Computed values

A B atom (bonded to 3 F, and to N of the surface) of intact adsorbed BF3 on dimerized Si(100) (2×1) fully covered by NH₂/H pairs, one per dimer, with the NH₂ groups in line along one side of the row (coverage = 0.85/nm2) was studied in PBEsol ΔSCF on r2SCAN+rVV10 geometries (remark: its lab check passed, but had no case like this), where its binding energy E_b of the boron 1s level with respect to the vacuum level of the surface without adsorbates (calibrated to one measured line) equals 197.97 eV.
Within PBEsol ΔSCF on r2SCAN+rVV10 geometries, a B atom (bonded to 3 Cl, and to N of the surface) of intact adsorbed BCl3 on β-Si3N4(10-10) with 4.5 NH2 and 4.5 NH per nm² (coverage 0.76 per nm²) (remark: its lab check passed, but had no case like this) is found to have a binding energy E_b of the boron 1s level with respect to the vacuum level of the surface without adsorbates (calibrated to one measured line) of 197.12 eV.